Zr₄CN₃(101̄0) [P3̄m1], 13.8 Å thick layer by r2SCAN meta-GGA -> workfunction 3.26 eV